First-principles data

Ru [No. 194], Ru vacancy (Vac$_{\mathrm{Ru}}$); PBEsol + transition-state theory with r2SCAN vibrations (remark: the same calculation in r2SCAN missed its lab check on diffusion in compounds, but not in pure metals); log10 of the defect's own diffusion coefficient in cm²/s at 300 °C (along c) -22.4
amorphous SiO$_2$ film surface with an areal OH density of 4.1/nm², (ethylcyclopentadienyl)(pyrrolyl)ruthenium adsorbed, simulation cell cross-section 1.45 nm²; ωB97M-V//r2SCAN+rVV10 (remark: not checked against measurements; one patch of a glass that a learned potential made; the slab has a lower form); molecular adsorption energy (negative if bound) -1.49 eV
zinc-blende SiGe, B incorporated on the Ge sublattice neighboring a H interstitial (B$_{\mathrm{Ge}}$–H$_{\mathrm{i}}$), an ordered alloy, charge -1, spin 1/2, about C3v symmetry, nucleus: Ge with 4 Si at 2.40 to 2.41 Å, 5.87 Å from the atom with the most spin, mean of 3 alike; PBEsol on HSE06 geometries (remark: this charge is never the stable one; probably depends on the cell's size); net spin on the atom (in its Voronoi cell) 0.014 electrons
single W atom adsorbed on clean MgO(100), without surface reaction; r2SCAN+rVV10 (remark: this method missed its lab check); binding energy against the free atom (positive if bound) 1.38 eV
amorphous In-Ga-Zn oxide (In:Ga:Zn = 4:2:3), Ga atom (bonded to 4 O; 3.28 Å from the defect) at an O vacancy holding two H (charge 0; as two H on metals; the missing O was bonded to 3 In; nearest metals In at 1.9 Å, In at 2.2 Å, In at 2.3 Å, Zn at 2.9 Å and Zn at 3.2 Å); DFT (r2SCAN) (remark: not checked against measurements; a learned potential made the glass; with the core hole its sign may differ); initial-state Ga 1s binding-energy shift (relative to its element's mean in the defect-free film) 0.04 eV; initial-state Ga 1s binding-energy shift (relative to the same atom without the defect) -0.08 eV
Si2N2O [Cmc21], Fe on Si's site, charge -2, spin 2, about C1 symmetry, nucleus: Si with 1 O at 1.64 Å and 3 N at 1.64 to 1.75 Å, 3.04 Å from the atom with the most spin; hybrid DFT (HSE06) (remark: the isotropic part lacks core polarization); principal ²⁹Si hyperfine value (smallest in size) 1.04 MHz; principal ²⁹Si hyperfine value (middle in size) 2.39 MHz; principal ²⁹Si hyperfine value (largest in size) 2.57 MHz
Al [No. 225], substitutional P on the Al site at the 1/2⟨110⟩ 60° dislocation, 1/2⟨110⟩(111) slip system, dislocation line along ⟨110⟩, one defect every 8.5 Å along the dislocation; DFT (PBEsol); distance from P to its nearest atom (at the core) 2.43 Å; Löwdin charge of P (at the core) -0.11 e; distance of its best site from the core's centre 3.0 Å; excess Voronoi volume of its best site in the clean core 6.3 %
am-Al$_2$O$_3$ with a surface OH concentration of 7.2 per nm², surface O atom (bonded to H and Al, and to Mg of the adsorbate; 0.2 Å below the adsorbate-free surface's top heavy atom) beside intact adsorbed MgCp2, surface concentration Γ = 0.90 nm⁻²; r2SCAN on r2SCAN+rVV10 geometries (remark: one small patch, and a learned potential made the glass; the surface is metastable, as it has a lower form; partly dissociated, with a bond stretched by over 18%; a bond of the surface opens); Bader charge of O (ground state) -1.49 e; Bader charge of O (with the core hole, counting its charge) -0.90 e
TaN [P-6m2], free-standing 0.75 nm diameter [2-1-10] nanowire, 12 atoms per repeat, as Ta6N6; RPBE on rescaled r2SCAN geometries (remark: this method missed its lab check on elements' work functions); work function 4.41 eV
Pca2₁ Hf$_{0.5}$Zr$_{0.5}$O$_2$ with 6.25% Ti on the cation sites, (111) thin film, in-plane biaxial strain 0%, one Hf$_{15}$Zr$_{15}$Ti$_2$O$_{64}$ quasirandom supercell, homogeneous ferroelectric switching along the Pbcm path in which O²⁻ penetrates the cation planes; r2SCAN+rVV10 (remark: not checked against measurements); switching barrier 138.1 meV per formula unit; energy of the reversed state relative to the start, with the dopants left in place 0.4 meV per formula unit; spontaneous polarization (half the charge switched along c) 68.4 μC/cm²; spontaneous polarization (normal to the film) 39.9 μC/cm²
gas-phase dissociative electron attachment e⁻ + B(vinyl)Cl2 → BCl2⁻ + C2H3; r2SCAN-D4//ωB97X-D3(BJ) (remark: not checked against measurements); thermochemical threshold energy at 0 K 3.53 eV
surface reaction MoF$_5$(ads) + B(ads) → MoF$_4$(ads) + BF(ads) on Mo(110); RPBE//rev-vdW-DF2 (remark: this method puts whole depositions too far uphill); reaction energy (each species adsorbed separately) -1.00 eV